{"compound": "beta-silicon carbide", "system": "Sn_C, net charge: +2, number of unpaired electrons: 2", "method": "PBEsol", "remark": "rough, as its electronic state depends on the k-points", "minimum principal value of the onsite force-constant tensor Φ_ii of the tin atom [eV/Å²]": 15.9, "intermediate principal on-site spring constant k_mid of tin [eV/Å²]": 15.9, "on-site IFC of Sn (stiffest axis) [eV/Å²]": 23.3}